2H-molybdenum ditelluride, cadmium substituting for molybdenum
functional: HSE06
remark: this charge state isn't settled
distance between Cd and its nearest neighbor Te in the -2 charge state: 2.85 Å
distance of the Cd atom from the lattice site, charge -2: 0.20 Å
distance between Cd and its nearest neighbor Te in the -3 charge state: 2.85 Å
distance of the Cd atom from the lattice site, charge -3: 0.17 Å